crystal; space group; system; functional; remark; result
BaCaTi₂O₆; P4/mmm, tetragonal; +1.5% biaxial strain parallel to (001); PBEsol; -; "total energy per atom referenced to zero strain 5.806 meV/atom; mean in-plane stress (negative in compression) 5.310 GPa"
Al2Au; I4/mcm; +0.75% biaxial strain in the (110) plane; PET-OMAD-S (machine-learned potential); -; "total energy per atom referenced to zero strain 0.625 meV/atom; mean in-plane stress (negative in compression) 0.735 GPa"
TaW₆; I4/mmm, tetragonal; +1.5% biaxial strain parallel to (001); PET-MAD-S 1.6 (machine-learned potential); -; "total energy per atom referenced to zero strain 8.791 meV/atom; mean in-plane stress (negative in compression) 5.689 GPa"
cinnabar-type mercury telluride; -; +2% (0001) biaxial strain, out-of-plane dimension fixed; PET-OMat-S+D3(BJ) (machine-learned potential); -; "total energy per atom referenced to zero strain 4.109 meV/atom; mean in-plane stress (negative in compression) 0.967 GPa"
BaSrZr2O6; P4/mmm; +1.5% biaxial strain in the (001) plane; rigid-ion Morse (force field); -; "total energy per atom referenced to zero strain 8.337 meV/atom; mean in-plane stress (negative in compression) 5.873 GPa"
Ni₃Sn₂Sb₂; C2/m, monoclinic; +2% (001) biaxial strain, out-of-plane dimension fixed; PET-OMat-S (machine-learned potential); -; "total energy per atom referenced to zero strain 9.056 meV/atom; mean in-plane stress (negative in compression) 3.735 GPa"
Al₇P₃As₂Sb₂; R3m, rhombohedral; -1.5% biaxial strain parallel to (0001); PBEsol; -; "total energy per atom referenced to zero strain 5.203 meV/atom; mean in-plane stress (negative in compression) -2.364 GPa"
PdNi; P6̄m2, hexagonal; +0.75% biaxial strain parallel to (101̄0); MEAM (force field); -; "total energy per atom referenced to zero strain 1.302 meV/atom; mean in-plane stress (negative in compression) 2.081 GPa"
WMo; Cmme, orthorhombic; +3% (100) biaxial strain, out-of-plane dimension fixed; CHGNet 0.3.0 (machine-learned potential); -; "total energy per atom referenced to zero strain 53.47 meV/atom; mean in-plane stress (negative in compression) 15.87 GPa"
NiRu; R3̄m, rhombohedral; +3.6% (0001) biaxial strain, out-of-plane dimension fixed; CHGNet 0.3.0 (machine-learned potential); -; "total energy per atom referenced to zero strain 47.48 meV/atom; mean in-plane stress (negative in compression) 15.49 GPa"
nitratine (sodium nitrate); R3̄c, rhombohedral; +1.5% (0001) biaxial strain, out-of-plane dimension fixed; PET-OMAD-S (machine-learned potential); -; "total energy per atom referenced to zero strain 1.310 meV/atom; mean in-plane stress (negative in compression) 1.074 GPa"
BeZnSeTe; P3m1, trigonal; +1.5% (0001) biaxial strain, out-of-plane dimension fixed; PET-OMat-S (machine-learned potential); -; "total energy per atom referenced to zero strain 4.260 meV/atom; mean in-plane stress (negative in compression) 1.893 GPa"
AgCu4NiSn2; Amm2; +1% biaxial strain in the (100) plane; MACE-MPA-0 (machine-learned potential); -; "total energy per atom referenced to zero strain 1.096 meV/atom; mean in-plane stress (negative in compression) 1.131 GPa"
α-cesium tin iodide; Pm3̄m, cubic; uniaxially strained by -1.2% along [111]; PBEsol; -; "total energy per atom referenced to zero strain 0.250 meV/atom; longitudinal stress in uniaxial tension (+) or compression (−) -0.140 GPa"
Li2HfWO6; R3; +2.4% uniaxial strain along [0001]; SevenNet-0 (machine-learned potential); -; "total energy per atom referenced to zero strain 3.229 meV/atom; longitudinal stress in uniaxial tension (+) or compression (−) 3.939 GPa"
HfZr₂N₃; P3̄m1, trigonal; +1% biaxial strain parallel to (0001); SevenNet-0 (machine-learned potential); -; "total energy per atom referenced to zero strain 2.415 meV/atom; mean in-plane stress (negative in compression) 3.166 GPa"
ZrS3; P21/m; -1% biaxial strain in the (001) plane; r2SCAN+D3(BJ); -; "total energy per atom referenced to zero strain 1.990 meV/atom; mean in-plane stress (negative in compression) -1.551 GPa"
marcasite-type ruthenium diantimonide; Pnnm, orthorhombic; +2% (001) biaxial strain, out-of-plane dimension fixed; r²SCAN; -; "total energy per atom referenced to zero strain 17.74 meV/atom; mean in-plane stress (negative in compression) 6.364 GPa"
Sn₃ZnO₄; Pmm2, orthorhombic; -1.5% biaxial strain parallel to (001); MACE-MPA-0+D3(BJ) (machine-learned potential); -; "total energy per atom referenced to zero strain 3.600 meV/atom; mean in-plane stress (negative in compression) -2.142 GPa"
InGa₂AlO₆; Cm, monoclinic; -0.75% biaxial strain parallel to (010); SevenNet-l3i5 (machine-learned potential); -; "total energy per atom referenced to zero strain 1.210 meV/atom; mean in-plane stress (negative in compression) -2.244 GPa"
Al₁₂As₉SbP₂; Pm, monoclinic; +2.4% biaxial strain parallel to (010); PBEsol; doubtful: it includes the strain energy of another functional's geometry; total energy per atom referenced to zero strain 20.15 meV/atom
Ta₂NbVO₁₀; Pm, monoclinic; -1% biaxial strain parallel to (100); r²SCAN; -; "total energy per atom referenced to zero strain 3.895 meV/atom; mean in-plane stress (negative in compression) -4.407 GPa"
rock-salt PbSe; Fm-3m; +1% biaxial strain in the (111) plane; MACE-MPA-0 (machine-learned potential); -; "total energy per atom referenced to zero strain 1.119 meV/atom; mean in-plane stress (negative in compression) 0.591 GPa"
LiCo₂GaO₄; C2/m, monoclinic; +3% biaxial strain parallel to (001); PBEsol; -; "total energy per atom referenced to zero strain 9.473 meV/atom; mean in-plane stress (negative in compression) 5.221 GPa"
WTiO4; Cmmm; +1.5% shear strain between [010] and [100]; PET-OMat-S (machine-learned potential); doubtful: it relaxed to a cell whose proportions differ from the given one's by over 8%; "total energy per atom referenced to zero strain 0.313 meV/atom; stress in shear 0.590 GPa"
Pd2Au3Cu2Si3; P2/m; +0.8% uniaxial strain along [010]; MACE-MPA-0 (machine-learned potential); -; "total energy per atom referenced to zero strain 0.191 meV/atom; longitudinal stress in uniaxial tension (+) or compression (−) 0.465 GPa"
Pd5IrGeSi2; Amm2; +1.5% biaxial strain in the (010) plane; PET-OMAD-S (machine-learned potential); -; "total energy per atom referenced to zero strain 2.800 meV/atom; mean in-plane stress (negative in compression) 2.083 GPa"
zinc-blende ZnS; F-43m; +0.5% biaxial strain in the (001) plane; PBEsol; -; "total energy per atom referenced to zero strain 0.181 meV/atom; mean in-plane stress (negative in compression) 0.460 GPa"
AlTaO4; C2/m; -1.2% biaxial strain in the (001) plane; PET-OMAD-S (machine-learned potential); -; "total energy per atom referenced to zero strain 4.297 meV/atom; mean in-plane stress (negative in compression) -4.935 GPa"
HfTiRu₂O₈; P2/m, monoclinic; +2.4% uniaxial deformation along [100], cell otherwise fixed; r²SCAN; -; "total energy per atom referenced to zero strain 5.219 meV/atom; longitudinal stress in uniaxial tension (+) or compression (−) 6.727 GPa"
Cd₅Hg₂SeTe₆; Imm2, orthorhombic; +2% biaxial strain parallel to (001); Stillinger-Weber (force field); -; "total energy per atom referenced to zero strain 4.865 meV/atom; mean in-plane stress (negative in compression) 1.168 GPa"
B20 cobalt monosilicide; P2₁3, cubic; -4.5% uniaxial deformation along [110], cell otherwise fixed; PET-MAD-S 1.6 (machine-learned potential); -; "total energy per atom referenced to zero strain 28.10 meV/atom; longitudinal stress in uniaxial tension (+) or compression (−) -20.29 GPa"